crystal & system & method & remark & C_Q (e²qQ/h) of ²H [MHz] & electric field gradient asymmetry parameter \\
\hline
reduced-density amorphous InGaZnO4 (ρ = 4.75 g cm⁻³) & H atom (neighbours Ga at 1.60 Å (which has 3 O), Zn at 2.03 Å (4 O); nearest O at 2.49 and 2.70 Å) at an O vacancy holding one H (charge +1; as H on metal; the missing O was bonded to 2 In, 1 Ga and 1 Zn; nearest metals Zn at 2.1 Å, Ga at 2.2 Å, In at 2.6 Å, In at 2.7 Å and Ga at 3.3 Å) & HSE06 on r2SCAN geometries & such values missed their lab check, which had only other elements; a learned potential made the glass & 0.075 & 0.14 \\